Simulation summary

According to optB88-vdW, intermetallic Ag<sub>2</sub>Zn [I4/mmm] (+1.2% (100) biaxial strain) (remark: doubtful: the differences between the cells may be largely numerical noise or rounding; without LO-TO splitting) has a top optical phonon of 165 cm-1.

According to AM05, intermetallic RhPt<sub>3</sub> [Pmmm] has a volume of 14.6 Å³/atom.

According to r²SCAN, lanthanum aluminum gallium oxide (LaAlGa<sub>2</sub>O<sub>6</sub>) [R-3] has a mean electron mass of 0.44 m_e.

At the PBEsol level, SrBiBS4 [C2/m] shows a hole mass (harmonic mean over directions) of 0.579 m_e and a highest zone-centre vibration of the computed cell of 893.3 cm⁻¹.

At the HSE06 level, TaAu [Cmme] (at 5 GPa) shows a calculated band gap of 0.00 eV.

At the SevenNet-0 (machine-learned potential) level, lanthanum zirconium cobalt germanide (LaZrCo<sub>2</sub>Ge<sub>2</sub>) [P-3m1] shows a volume of 18.4 Å³/atom.

At the RPA@r2SCAN level, wurtzite SiGe [P63mc] shows an energy of mixing from Si and Ge in the P63/mmc structure of 5.671 meV/atom.

According to MS-PBEl, titanium tantalum vanadium carbide (Ti<sub>2</sub>TaVC<sub>2</sub>) [Cm] has an energy of formation of -0.54 eV/atom.